DFT results

Crystal & Space group & Case & Method & Remark & ΔE for the lowest-energy site swap of two unlike atoms [eV] \\
\hline
Ti2Mn4Al3 & P-3m1 & - & r²SCAN & - & 0.42 \\
orthorhombic Ca2AuN & Cmcm, orthorhombic & - & r²SCAN & another defect is cheaper & 2.79 \\
L12 Co3Pt & - & elements: metals & r²SCAN & - & 0.63 \\
hexagonal Y7Au3 & P63mc, hexagonal & - & r²SCAN & another defect is cheaper & 1.48 \\